Simulation summary

- Zn4SeS3 (Pmm2), temperature: 300: r²SCAN+rVV10 lattice thermal conductivity along the c axis at 300 K (BTE, r2SCAN) 20.77 W/m·K
- CaAs2 (I4122): r2SCAN meta-GGA bulk modulus K 31 GPa
- In4IrSr (No. 51): the Boltzmann equation for a metal (on r²SCAN's electron-phonon coupling, with PBEsol's spin-orbit correction) r2SCAN electron mean free path at 300 K, including any spin-orbit correction 13.1 nm, intrinsic (phonon-limited) resistivity ρ_e-ph at T = 300 K (r²SCAN plus SOC correction, if any) 27.26 μΩ-cm, line resistivity at 8 nm linewidth and 300 K (square cross-section, r2SCAN with any spin-orbit coupling correction) 32.5 μΩ-cm, Drude relaxation time at 300 K (r2SCAN, with any spin-orbit correction) 17.8 fs, maximum-to-minimum directional resistivity ratio 2.80, minimum eigenvalue of the electron-phonon resistivity tensor ρ_e-ph at 300 K 16.86 μΩ-cm
- antiperovskite Mn3InN (Pm-3m): r2SCAN meta-GGA average volume per atom 14 Å^3/atom